According to DFT-r2SCAN, the Σ5 (310)[001] symmetric tilt coincidence-site-lattice boundary in CsCl-type RhAl with S occupying the Rh site (solute swapped for a Rh atom 1.4 Å from the plane of the boundary, one per 0.84 nm² of boundary area) (remark: not checked against measurements; the solute relaxes over 1 Å off that site) has a segregation energy E_seg (zero: solute substituting in bulk RhAl, negative: bound) of -1.92 eV.